Relaxed structures from a DFT study of Cu substituting for Al at the coincidence interface of RuAl(110) with Ta-terminated WC-type TaN(0001)

They can include metastable forms and reference structures, such as a clean host or a free molecule. Learned potentials proposed many of the starting structures, and made any amorphous part.

A periodic cell (Al71CuN60Ru72Ta80), relaxed in r2SCAN with the first 64 atoms held:
284
Lattice="5.9655 8.4365 0 -11.931 8.4365 0 0.6049 -0.4314 24.0188" pbc="T T T"
Ru -0.198 3.877 0.05
Ru 2.674 3.873 0.046
Ru -9.371 7.977 0.029
Ru 2.785 8.096 0.05
Ru 5.657 8.091 0.046
Ru -6.388 12.195 0.029
Ru -3.021 3.96 0.136
Ru -6.536 7.944 0.085
Ru -0.039 8.178 0.136
Ru -3.553 12.163 0.085
Al -7.869 5.762 0.229
Al -4.887 9.981 0.229
Al 1.196 1.733 0.281
Al -4.742 5.963 0.293
Al 4.179 5.951 0.281
Al -1.648 6.105 0.28
Al -1.759 10.181 0.293
Al 1.334 10.323 0.28
Al -1.744 1.773 0.514
Al 1.239 5.992 0.514
Al -7.832 10.123 0.498
Al -4.849 14.341 0.498
N -7.121 5.087 20.329
N -4.138 9.305 20.329
N 0.288 2.91 20.411
N 2.993 4.179 20.408
N -2.124 4.574 20.388
N 0.577 5.854 20.417
N -4.454 6.329 20.361
N -9.497 6.762 20.38
N 3.271 7.128 20.411
N -1.829 7.568 20.38
N -6.803 8.029 20.374
N 5.976 8.397 20.408
N 0.858 8.792 20.388
N -9.223 9.69 20.395
N 3.56 10.072 20.417
N -1.472 10.547 20.361
N -6.514 10.981 20.38
N 1.154 11.786 20.38
N -3.82 12.247 20.374
N -6.24 13.908 20.395
Ta -5.48 4.962 21.841
Ta -7.744 6.663 21.811
Ta -5.074 7.925 21.828
Ta -2.498 9.18 21.841
Ta -4.761 10.881 21.811
Ta -2.091 12.143 21.828
Ta -0.699 1.495 21.908
Ta 2.005 2.802 21.868
Ta -3.192 3.158 21.86
Ta -0.463 4.375 21.855
Ta 2.284 5.713 21.908
Ta -2.798 6.119 21.855
Ta 4.987 7.02 21.868
Ta -0.21 7.376 21.86
Ta -10.173 8.265 21.854
Ta 2.52 8.593 21.855
Ta -7.499 9.578 21.879
Ta 0.185 10.337 21.855
Ta -7.19 12.484 21.854
Ta -4.517 13.796 21.879
Ru -2.602 7.623 24.012
Ru 0.381 11.841 24.012
Al -4.74 3.881 2.289
Ru -6.282 5.934 2.284
Ru -3.243 5.973 2.32
Al -10.757 8.018 2.332
Al -4.775 8.024 2.267
Al -1.758 8.101 2.289
Ru -6.264 10.117 2.337
Ru -3.299 10.152 2.281
Ru -0.26 10.192 2.319
Al -7.774 12.236 2.334
Al -1.792 12.243 2.269
Ru -3.28 14.338 2.337
Ru -0.244 1.739 2.411
Al -1.72 3.863 2.389
Al 1.208 3.879 2.355
Ru -0.289 5.99 2.386
Ru 2.738 5.955 2.413
Al -7.816 8.031 2.361
Al 1.263 8.081 2.39
Al 4.193 8.097 2.358
Ru -9.308 10.164 2.393
Ru 2.694 10.207 2.385
Al -4.833 12.249 2.359
Ru -6.326 14.379 2.392
Al -7.75 5.934 4.449
Al -4.769 5.944 4.433
Ru -6.251 8.043 4.41
Ru -9.264 8.05 4.434
Ru -3.274 8.053 4.412
Al -1.787 10.162 4.432
Ru -6.276 12.261 4.433
Ru -3.27 12.258 4.41
Ru -0.289 12.272 4.414
Al -1.775 1.745 4.513
Al 1.194 1.74 4.545
Ru 2.688 3.839 4.459
Ru -3.27 3.852 4.452
Ru -0.289 3.86 4.479
Al -1.784 5.962 4.503
Al 1.207 5.964 4.513
Al 4.173 5.957 4.539
Ru -0.288 8.07 4.452
Ru 2.694 8.076 4.483
Ru 5.676 8.06 4.462
Al -7.752 10.153 4.469
Al -4.77 10.152 4.452
Al 1.199 10.18 4.503
Al -4.768 14.369 4.461
Al -7.751 8.039 6.476
Al -4.774 8.042 6.524
Al -1.788 8.045 6.55
Al -7.742 12.301 6.539
Al -4.766 12.263 6.48
Al -1.791 12.258 6.526
Ru -0.294 1.753 6.621
Al -4.768 3.823 6.55
Al -1.79 3.853 6.604
Al 1.196 3.854 6.562
Ru -6.265 5.925 6.556
Ru -3.288 5.937 6.589
Ru -0.289 5.962 6.626
Ru 2.68 5.974 6.624
Al -10.722 8.076 6.551
Al 1.19 8.074 6.604
Al 4.186 8.073 6.567
Ru -3.292 10.146 6.552
Ru -9.198 10.182 6.613
Ru -6.278 10.16 6.598
Ru -0.309 10.156 6.587
Ru 2.699 10.177 6.625
Ru -6.233 14.399 6.584
Ru -3.28 14.373 6.568
Ru 2.696 3.878 8.647
Al -4.843 5.916 8.648
Ru -6.336 8.048 8.609
Ru -9.174 8.062 8.615
Al -1.863 10.136 8.645
Ru -6.21 12.261 8.604
Ru -3.346 12.262 8.623
Al 1.274 1.751 8.672
Ru -3.304 3.831 8.743
Ru -0.261 3.874 8.724
Al -7.766 5.897 8.672
Al -1.799 5.917 8.748
Al 4.25 5.968 8.663
Ru -3.287 8.001 8.669
Ru -0.326 8.052 8.743
Ru 2.72 8.09 8.723
Ru 5.68 8.094 8.67
Al -4.789 10.115 8.684
Al 1.184 10.135 8.746
Cu -7.732 10.199 8.741
Ru -0.304 12.219 8.669
Al -4.749 14.418 8.69
Al -1.76 1.777 8.762
Al 1.218 5.997 8.767
Al -4.858 8.007 10.505
Al -10.68 8.094 10.522
Al -1.869 12.227 10.51
Al -7.706 12.304 10.512
Al -1.765 3.859 10.742
Al -7.746 8.051 10.732
Al 1.217 8.079 10.742
Al -4.774 12.271 10.737
Al -4.891 3.648 10.786
Al 1.34 3.995 10.76
Al -1.91 7.866 10.788
Al 4.315 8.214 10.767
Ru -0.038 1.851 10.915
Ru -3.558 5.837 10.929
Ru 2.942 6.07 10.913
Ru -0.58 10.055 10.93
Ru -6.388 5.856 10.991
Ru -0.228 5.944 11.042
Ru -3.411 10.076 10.993
Ru -9.141 10.187 10.998
Ru -6.284 10.182 10.992
Ru 2.757 10.165 11.041
Ru -6.163 14.416 10.989
Ru -3.289 14.407 10.978
Ta -5.103 7.897 13.146
Ta -10.245 8.256 13.148
Ta -2.123 12.115 13.147
Ta -7.264 12.475 13.146
Ta -0.804 1.471 13.21
Ta 1.926 2.695 13.205
Ta -3.091 3.264 13.21
Ta -0.411 4.425 13.204
Ta -5.355 4.972 13.222
Ta 2.182 5.686 13.211
Ta -2.684 6.224 13.207
Ta -7.786 6.589 13.181
Ta 4.905 6.913 13.207
Ta -0.107 7.482 13.21
Ta 2.57 8.643 13.205
Ta -2.372 9.19 13.222
Ta -7.538 9.558 13.176
Ta 0.298 10.442 13.207
Ta -4.803 10.806 13.183
Ta -4.559 13.78 13.174
N -7.107 5.081 14.646
N -6.832 8.014 14.638
N 5.947 8.389 14.65
N -4.124 9.3 14.647
N -9.255 9.669 14.645
N -6.549 10.94 14.636
N -3.85 12.234 14.637
N -6.273 13.886 14.645
N -3.567 15.158 14.636
N 0.261 2.882 14.679
N -4.734 3.39 14.709
N 2.966 4.172 14.651
N -2.068 4.629 14.691
N 0.556 5.869 14.683
N -4.414 6.341 14.654
N 3.244 7.101 14.678
N -1.751 7.609 14.709
N 0.915 8.847 14.691
N 3.539 10.088 14.683
N -1.431 10.559 14.655
Ta -0.706 1.502 16.098
Ta 1.981 2.776 16.086
Ta -3.07 3.216 16.101
Ta -0.399 4.461 16.1
Ta -5.443 4.927 16.086
Ta 2.277 5.72 16.098
Ta -2.76 6.183 16.093
Ta -7.836 6.61 16.063
Ta 4.964 6.994 16.086
Ta -0.087 7.434 16.101
Ta -5.143 7.882 16.054
Ta -10.243 8.265 16.061
Ta 2.584 8.68 16.1
Ta -2.46 9.145 16.086
Ta -7.547 9.546 16.069
Ta 0.222 10.402 16.093
Ta -4.853 10.828 16.064
Ta -2.16 12.1 16.054
Ta -7.26 12.484 16.061
Ta -4.564 13.765 16.068
N 0.295 2.91 17.541
N 2.986 4.186 17.532
N -2.083 4.613 17.537
N -7.141 5.062 17.503
N 0.597 5.867 17.543
N -4.456 6.33 17.515
N -9.535 6.738 17.51
N 3.277 7.129 17.541
N -1.779 7.579 17.531
N -6.838 8.018 17.505
N 5.969 8.404 17.532
N 0.899 8.831 17.537
N -4.158 9.28 17.503
N -9.237 9.677 17.52
N 3.58 10.086 17.543
N -1.474 10.548 17.515
N -6.552 10.957 17.51
N 1.204 11.798 17.531
N -3.855 12.237 17.505
N -6.254 13.895 17.52
Ta -7.831 6.616 18.939
Ta -5.145 7.881 18.942
Ta -4.848 10.835 18.939
Ta -2.162 12.1 18.942
Ta -0.701 1.506 18.996
Ta 1.992 2.781 18.975
Ta -3.088 3.194 18.977
Ta -0.405 4.46 18.982
Ta -5.451 4.919 18.953
Ta 2.282 5.724 18.996
Ta -2.779 6.162 18.966
Ta 4.975 7 18.975
Ta -0.106 7.413 18.977
Ta -10.228 8.283 18.963
Ta 2.578 8.678 18.982
Ta -2.468 9.138 18.953
Ta -7.534 9.562 18.967
Ta 0.203 10.381 18.966
Ta -7.246 12.502 18.963
Ta -4.552 13.78 18.967

A slab (Al71CuN60Ru72Ta80), relaxed in r2SCAN with the first 64 atoms held:
284
Lattice="5.9655 8.4365 0 -11.931 8.4365 0 0 0 34.61" pbc="T T F"
N -7.121 5.087 13.635
N -4.138 9.305 13.635
N 0.288 2.91 13.717
N -2.124 4.574 13.695
N 0.577 5.854 13.723
N -4.454 6.329 13.667
N -9.497 6.762 13.686
N 3.271 7.128 13.717
N -1.829 7.568 13.686
N -6.803 8.029 13.68
N 0.858 8.792 13.695
N -9.223 9.69 13.701
N 3.56 10.072 13.723
N -1.472 10.547 13.667
N -6.514 10.981 13.686
N 1.154 11.786 13.686
N -3.82 12.247 13.68
N -8.938 12.615 13.714
N -6.24 13.908 13.701
N -5.955 16.833 13.714
Ta -5.48 4.962 15.148
Ta -7.744 6.663 15.117
Ta -5.074 7.925 15.134
Ta -2.498 9.18 15.148
Ta -4.761 10.881 15.117
Ta -2.091 12.143 15.134
Ta -0.699 1.495 15.214
Ta -3.192 3.158 15.166
Ta -0.463 4.375 15.161
Ta 2.284 5.713 15.214
Ta -2.798 6.119 15.161
Ta -0.21 7.376 15.166
Ta -10.173 8.265 15.16
Ta 2.52 8.593 15.161
Ta -7.499 9.578 15.185
Ta 0.185 10.337 15.161
Ta -9.926 11.238 15.174
Ta -7.19 12.484 15.16
Ta -4.517 13.796 15.185
Ta -6.944 15.456 15.174
Ru -2.602 7.623 17.318
Ru 0.381 11.841 17.318
Ru 0.407 3.446 17.375
Ru -8.766 7.546 17.354
Ru -5.931 7.513 17.41
Ru 3.39 7.664 17.375
Ru -2.948 11.731 17.41
Ru -5.783 11.764 17.354
Ru -8.652 11.877 17.371
Ru -5.669 16.095 17.371
Ru -2.416 3.528 17.461
Ru 0.566 7.746 17.461
Al -7.264 5.331 17.554
Al -4.137 5.532 17.618
Al -1.043 5.674 17.604
Al -4.282 9.549 17.554
Al -10.13 9.738 17.606
Al -1.155 9.75 17.618
Al 1.939 9.892 17.604
Al -7.148 13.956 17.606
Al -1.139 1.342 17.839
Al 1.844 5.56 17.839
Al -7.227 9.692 17.823
Al -4.244 13.91 17.823
Cu 1.193 11.763 4.587
Ta -0.685 1.522 6.525
Ta -3.039 3.204 6.511
Ta -0.388 4.469 6.521
Ta -5.473 4.931 6.498
Ta 2.296 5.743 6.521
Ta -2.778 6.156 6.5
Ta -7.851 6.598 6.506
Ta -0.095 7.421 6.516
Ta -5.167 7.857 6.501
Ta -10.235 8.281 6.513
Ta 2.592 8.694 6.511
Ta -2.479 9.112 6.504
Ta -7.551 9.55 6.51
Ta 0.187 10.349 6.506
Ta -4.865 10.816 6.501
Ta -9.935 11.229 6.521
Ta -2.178 12.075 6.492
Ta -7.253 12.498 6.517
Ta -4.568 13.765 6.508
Ta -6.955 15.447 6.52
N 0.306 2.928 7.993
N -2.072 4.617 7.983
N 0.605 5.878 7.99
N -4.464 6.318 7.971
N 3.285 7.148 7.987
N -1.784 7.565 7.974
N -6.852 8.005 7.973
N 0.9 8.821 7.983
N -4.168 9.267 7.968
N -9.24 9.686 7.985
N 3.592 10.091 7.989
N -1.491 10.522 7.97
N -6.554 10.955 7.977
N 1.201 11.788 7.958
N -3.866 12.22 7.966
N -8.942 12.635 7.989
N -1.192 13.488 7.968
N -6.258 13.903 7.984
N -3.574 15.172 7.977
N -5.959 16.85 7.99
Ta -0.69 1.523 9.403
Ta -3.076 3.209 9.387
Ta -0.391 4.474 9.399
Ta -5.456 4.904 9.371
Ta 2.293 5.743 9.401
Ta -2.774 6.166 9.381
Ta -7.842 6.6 9.376
Ta -0.092 7.427 9.392
Ta -5.157 7.864 9.374
Ta -10.232 8.282 9.391
Ta 2.59 8.692 9.395
Ta -2.474 9.123 9.375
Ta -7.545 9.552 9.385
Ta 0.209 10.385 9.379
Ta -4.858 10.819 9.374
Ta -9.935 11.23 9.399
Ta -2.174 12.081 9.37
Ta -7.249 12.501 9.392
Ta -4.562 13.77 9.384
Ta -6.953 15.449 9.397
N 0.3 2.922 10.849
N -2.087 4.609 10.834
N -7.142 5.054 10.811
N 0.6 5.872 10.844
N -4.462 6.313 10.817
N 3.282 7.141 10.847
N -1.785 7.569 10.826
N -6.844 8.014 10.821
N 0.896 8.828 10.834
N -4.16 9.273 10.812
N -9.232 9.688 10.839
N 3.582 10.091 10.843
N -1.479 10.532 10.816
N -6.551 10.957 10.828
N 1.198 11.788 10.822
N -3.861 12.232 10.819
N -8.943 12.636 10.846
N -6.249 13.906 10.838
N -3.568 15.175 10.828
N -5.96 16.853 10.845
Ta -4.848 10.832 12.25
Ta -2.162 12.094 12.25
Ta -0.701 1.511 12.304
Ta -3.09 3.194 12.276
Ta -0.406 4.463 12.286
Ta -5.453 4.913 12.255
Ta 2.282 5.729 12.303
Ta -2.782 6.158 12.267
Ta -7.831 6.614 12.25
Ta -0.107 7.413 12.278
Ta -5.145 7.876 12.251
Ta -10.227 8.287 12.278
Ta 2.577 8.681 12.286
Ta -2.47 9.131 12.256
Ta -7.533 9.563 12.281
Ta 0.201 10.377 12.266
Ta -9.938 11.224 12.287
Ta -7.244 12.506 12.278
Ta -4.55 13.781 12.28
Ta -6.955 15.443 12.286
Al -4.135 3.449 19.619
Ru -5.681 5.505 19.603
Ru -2.641 5.542 19.63
Al -4.176 7.594 19.6
Al -1.157 7.668 19.611
Ru -2.701 9.725 19.603
Ru 0.342 9.765 19.632
Al -1.193 11.813 19.603
Ru 0.363 1.3 19.729
Al -1.115 3.43 19.721
Al 1.814 3.441 19.684
Ru 3.345 5.517 19.732
Ru 0.319 5.555 19.701
Al -10.145 7.586 19.669
Al -7.215 7.597 19.695
Al 1.872 7.649 19.716
Al 4.8 7.659 19.681
Ru -8.698 9.728 19.717
Ru -5.663 9.685 19.667
Ru 3.303 9.776 19.7
Al -7.162 11.803 19.672
Al -4.23 11.816 19.701
Ru -5.715 13.945 19.718
Ru -2.682 13.902 19.663
Al -4.162 5.515 21.732
Ru -2.672 7.625 21.737
Al -1.197 9.736 21.723
Ru 0.312 11.848 21.749
Al -1.16 1.312 21.809
Ru -2.666 3.418 21.792
Ru 0.323 3.422 21.815
Al -7.156 5.502 21.759
Al -1.181 5.529 21.788
Al 1.821 5.532 21.815
Ru -8.653 7.61 21.789
Ru -5.658 7.611 21.759
Ru 0.312 7.641 21.766
Ru 3.312 7.644 21.804
Al -7.153 9.718 21.801
Al -4.16 9.72 21.779
Al 1.805 9.75 21.79
Ru -8.637 11.838 21.799
Ru -5.668 11.827 21.792
Ru -2.672 11.832 21.768
Al -4.17 13.935 21.798
Ru -5.649 16.054 21.797
Al -10.13 9.734 21.855
Al -7.149 13.952 21.862
Ru -5.67 5.508 23.846
Ru 0.28 9.747 23.849
Ru 0.311 1.303 23.93
Al -4.159 3.407 23.897
Al -1.2 3.413 23.947
Al 1.802 3.407 23.922
Ru -2.668 5.507 23.877
Ru 0.313 5.517 23.901
Ru 3.289 5.521 23.939
Al -10.13 7.623 23.91
Al -7.149 7.62 23.879
Al -4.156 7.625 23.854
Al -1.186 7.622 23.864
Al 1.797 7.632 23.878
Al 4.798 7.624 23.911
Ru -8.634 9.728 23.93
Ru -5.654 9.727 23.907
Ru -2.664 9.732 23.886
Ru 3.311 9.752 23.903
Al -7.15 11.841 23.908
Al -4.155 11.833 23.888
Al -1.166 11.846 23.897
Ru -5.642 13.944 23.933
Ru -2.672 13.946 23.901
Al -4.219 5.572 25.847
Al 1.738 9.687 25.851
Al -1.14 1.271 26.006
Ru 0.286 3.403 26.027
Al -7.129 5.518 25.991
Al -1.145 5.53 25.97
Al 1.789 5.506 26.032
Ru -8.622 7.621 25.999
Ru -5.652 7.646 25.971
Ru -2.666 7.614 25.977
Ru 0.299 7.622 25.981
Ru 3.284 7.637 25.991
Al -10.134 9.727 26.044
Al -7.144 9.743 26.023
Al -4.14 9.746 26.004
Al -1.179 9.732 25.988
Ru -8.646 11.84 26.005
Ru -5.644 11.841 25.992
Ru -2.647 11.843 25.986
Al -7.155 13.948 26.034
Al -4.141 13.943 26.033
Ru -5.647 16.039 26.016
Ru 0.364 11.845 26.05
Ru -2.73 3.411 26.276
Ru -2.826 5.355 27.902
Ru 3.101 9.903 27.915
Ru -5.478 5.481 28.019
Al 1.795 7.571 28.042
Al -4.139 7.687 28.03
Ru 0.448 9.751 28.02
Ru 0.311 1.262 28.141
Al 1.813 3.382 28.098
Ru 0.287 5.516 28.122
Ru 3.288 5.51 28.125
Al -10.097 7.6 28.093
Al -7.077 7.578 28.073
Al -1.189 7.619 28.055
Al 4.718 7.678 28.073
Ru -8.612 9.705 28.118
Ru -5.641 9.743 28.099
Ru -2.635 9.758 28.096
Al -7.141 11.842 28.075
Al -1.151 11.847 28.079
Al -4.158 11.869 28.077
Ru -2.621 13.936 28.105
Ru -5.671 13.974 28.11
Al -1.05 3.38 28.235

A slab (Al71CuN60Ru72Ta80), relaxed in r2SCAN with the first 64 atoms held:
284
Lattice="5.9655 8.4365 0 -11.931 8.4365 0 0 0 34.61" pbc="T T F"
N -7.121 5.087 13.635
N -4.138 9.305 13.635
N 0.288 2.91 13.717
N -2.124 4.574 13.695
N 0.577 5.854 13.723
N -4.454 6.329 13.667
N -9.497 6.762 13.686
N 3.271 7.128 13.717
N -1.829 7.568 13.686
N -6.803 8.029 13.68
N 0.858 8.792 13.695
N -9.223 9.69 13.701
N 3.56 10.072 13.723
N -1.472 10.547 13.667
N -6.514 10.981 13.686
N 1.154 11.786 13.686
N -3.82 12.247 13.68
N -8.938 12.615 13.714
N -6.24 13.908 13.701
N -5.955 16.833 13.714
Ta -5.48 4.962 15.148
Ta -7.744 6.663 15.117
Ta -5.074 7.925 15.134
Ta -2.498 9.18 15.148
Ta -4.761 10.881 15.117
Ta -2.091 12.143 15.134
Ta -0.699 1.495 15.214
Ta -3.192 3.158 15.166
Ta -0.463 4.375 15.161
Ta 2.284 5.713 15.214
Ta -2.798 6.119 15.161
Ta -0.21 7.376 15.166
Ta -10.173 8.265 15.16
Ta 2.52 8.593 15.161
Ta -7.499 9.578 15.185
Ta 0.185 10.337 15.161
Ta -9.926 11.238 15.174
Ta -7.19 12.484 15.16
Ta -4.517 13.796 15.185
Ta -6.944 15.456 15.174
Ru -2.602 7.623 17.318
Ru 0.381 11.841 17.318
Ru 0.407 3.446 17.375
Ru -8.766 7.546 17.354
Ru -5.931 7.513 17.41
Ru 3.39 7.664 17.375
Ru -2.948 11.731 17.41
Ru -5.783 11.764 17.354
Ru -8.652 11.877 17.371
Ru -5.669 16.095 17.371
Ru -2.416 3.528 17.461
Ru 0.566 7.746 17.461
Al -7.264 5.331 17.554
Al -4.137 5.532 17.618
Al -1.043 5.674 17.604
Al -4.282 9.549 17.554
Al -10.13 9.738 17.606
Al -1.155 9.75 17.618
Al 1.939 9.892 17.604
Al -7.148 13.956 17.606
Al -1.139 1.342 17.839
Al 1.844 5.56 17.839
Al -7.227 9.692 17.823
Al -4.244 13.91 17.823
Ta -0.691 1.523 6.522
Ta -3.074 3.207 6.514
Ta -0.391 4.473 6.52
Ta -5.459 4.899 6.502
Ta 2.292 5.741 6.522
Ta -2.775 6.161 6.507
Ta -7.848 6.593 6.503
Ta -0.091 7.425 6.514
Ta -5.162 7.856 6.5
Ta -10.237 8.279 6.515
Ta 2.591 8.691 6.52
Ta -2.476 9.117 6.502
Ta -7.552 9.546 6.509
Ta 0.208 10.379 6.507
Ta -4.865 10.811 6.502
Ta -9.939 11.228 6.52
Ta -2.179 12.074 6.5
Ta -7.254 12.497 6.515
Ta -4.569 13.764 6.509
Ta -6.956 15.446 6.52
N 0.303 2.928 7.991
N -2.081 4.614 7.983
N 0.602 5.879 7.989
N -4.464 6.308 7.97
N 3.286 7.146 7.991
N -1.781 7.57 7.975
N -6.851 8.002 7.971
N 0.902 8.832 7.983
N -4.166 9.265 7.968
N -9.24 9.685 7.984
N 3.585 10.097 7.989
N -1.481 10.527 7.97
N -6.555 10.953 7.977
N 1.202 11.788 7.976
N -3.868 12.22 7.971
N -8.943 12.634 7.989
N -1.183 13.483 7.968
N -6.258 13.903 7.984
N -3.572 15.171 7.977
N -5.961 16.852 7.989
Ta -0.691 1.524 9.401
Ta -3.075 3.209 9.39
Ta -0.392 4.474 9.397
Ta -5.456 4.905 9.374
Ta 2.292 5.742 9.401
Ta -2.774 6.166 9.381
Ta -7.841 6.6 9.374
Ta -0.092 7.428 9.39
Ta -5.157 7.863 9.372
Ta -10.232 8.282 9.391
Ta 2.591 8.692 9.397
Ta -2.473 9.124 9.374
Ta -7.545 9.551 9.384
Ta 0.209 10.384 9.381
Ta -4.859 10.818 9.374
Ta -9.936 11.23 9.397
Ta -2.174 12.081 9.372
Ta -7.249 12.5 9.391
Ta -4.562 13.769 9.384
Ta -6.953 15.448 9.397
N 0.299 2.922 10.847
N -2.086 4.61 10.834
N -7.142 5.055 10.811
N 0.6 5.873 10.843
N -4.462 6.313 10.817
N 3.282 7.14 10.847
N -1.784 7.57 10.825
N -6.844 8.014 10.819
N 0.896 8.828 10.835
N -4.16 9.273 10.811
N -9.232 9.688 10.838
N 3.583 10.091 10.844
N -1.479 10.532 10.817
N -6.551 10.957 10.827
N 1.199 11.788 10.825
N -3.861 12.232 10.819
N -8.943 12.635 10.845
N -6.249 13.906 10.838
N -3.568 15.175 10.827
N -5.96 16.853 10.845
Ta -7.831 6.614 12.25
Ta -4.848 10.832 12.25
Ta -0.7 1.511 12.303
Ta -3.09 3.194 12.278
Ta -0.406 4.463 12.286
Ta -5.453 4.913 12.256
Ta 2.282 5.729 12.303
Ta -2.781 6.159 12.267
Ta -0.107 7.413 12.278
Ta -5.145 7.876 12.25
Ta -10.227 8.287 12.277
Ta 2.577 8.681 12.286
Ta -2.47 9.131 12.256
Ta -7.533 9.563 12.28
Ta 0.201 10.377 12.267
Ta -9.938 11.224 12.286
Ta -2.162 12.094 12.25
Ta -7.244 12.506 12.277
Ta -4.55 13.781 12.28
Ta -6.955 15.442 12.286
Al -4.138 3.452 19.615
Ru -5.681 5.508 19.605
Ru -2.642 5.546 19.634
Al -4.176 7.597 19.6
Al -1.155 7.671 19.61
Ru -2.699 9.728 19.606
Ru 0.341 9.767 19.634
Al -1.192 11.816 19.604
Ru 0.362 1.302 19.729
Al -1.115 3.433 19.719
Al 1.817 3.443 19.681
Ru 3.345 5.52 19.732
Ru 0.319 5.558 19.702
Al -10.144 7.588 19.671
Al -7.214 7.599 19.698
Al 1.87 7.652 19.715
Al 4.801 7.661 19.68
Ru -8.698 9.73 19.717
Ru -5.662 9.687 19.667
Ru 3.302 9.778 19.702
Al -7.161 11.806 19.672
Al -4.231 11.818 19.699
Ru -5.715 13.948 19.717
Ru -2.68 13.905 19.665
Al -4.165 5.525 21.738
Ru -2.669 7.633 21.739
Al -1.185 9.743 21.738
Ru 0.316 11.853 21.75
Al -1.162 1.316 21.811
Ru -2.674 3.422 21.781
Ru 0.327 3.426 21.806
Al -7.146 5.507 21.772
Al -1.183 5.532 21.794
Al 1.819 5.535 21.816
Ru -8.651 7.613 21.791
Ru -5.657 7.616 21.762
Ru 0.311 7.642 21.771
Ru 3.31 7.646 21.804
Al -7.153 9.722 21.8
Al -4.162 9.725 21.777
Al 1.797 9.75 21.795
Ru -8.636 11.841 21.798
Ru -5.668 11.831 21.792
Ru -2.673 11.836 21.765
Al -4.171 13.94 21.797
Ru -5.652 16.059 21.797
Al -10.13 9.736 21.856
Al -7.148 13.955 21.86
Ru 0.307 1.305 23.932
Al -4.169 3.413 23.893
Al -1.182 3.42 23.902
Al 1.803 3.411 23.915
Ru -5.654 5.517 23.878
Ru -2.676 5.518 23.883
Ru 0.315 5.528 23.908
Ru 3.288 5.523 23.939
Al -10.131 7.628 23.907
Al -7.144 7.624 23.884
Al -4.157 7.631 23.858
Al -1.186 7.631 23.867
Al 1.801 7.64 23.884
Al 4.791 7.629 23.91
Ru -8.631 9.734 23.931
Ru -5.653 9.733 23.907
Ru -2.667 9.74 23.884
Ru 0.298 9.748 23.884
Ru 3.301 9.752 23.902
Al -7.148 11.846 23.907
Al -4.156 11.842 23.889
Al -1.174 11.851 23.876
Ru -5.646 13.951 23.931
Ru -2.672 13.952 23.899
Al -1.188 1.292 26.012
Ru -2.685 3.417 26.035
Ru 0.289 3.409 26.007
Al -7.142 5.533 25.984
Al -4.166 5.531 25.952
Al -1.181 5.527 25.985
Al 1.786 5.511 26.031
Ru -8.632 7.634 25.998
Ru -5.645 7.637 25.977
Ru -2.671 7.634 25.973
Ru 0.305 7.632 25.982
Ru 3.285 7.624 25.997
Al -10.135 9.74 26.035
Al -7.137 9.744 26.026
Al -1.184 9.737 25.982
Al 1.8 9.734 25.958
Al -4.149 9.751 26.004
Ru -8.643 11.846 26.007
Ru -5.642 11.849 25.995
Ru -2.648 11.852 25.988
Ru 0.318 11.85 26.026
Al -7.145 13.953 26.036
Al -4.147 13.957 26.025
Ru -5.653 16.061 26.009
Ru -5.61 5.546 28.046
Ru -2.709 5.532 28.043
Ru 0.342 9.728 28.044
Ru 0.282 1.295 28.116
Cu -4.168 3.412 28.114
Al -1.23 3.392 28.113
Al 1.782 3.399 28.09
Ru 0.269 5.499 28.106
Ru 3.28 5.502 28.118
Al -10.121 7.632 28.089
Al -1.185 7.631 28.068
Al 1.778 7.582 28.07
Al 4.769 7.61 28.089
Al -7.122 7.652 28.075
Al -4.145 7.673 28.057
Ru -8.636 9.741 28.115
Ru 3.24 9.711 28.062
Ru -5.633 9.757 28.104
Ru -2.641 9.76 28.092
Al -7.139 11.85 28.086
Al -4.136 11.863 28.076
Al -1.137 11.861 28.103
Ru -5.641 13.955 28.115
Ru -2.633 13.964 28.101
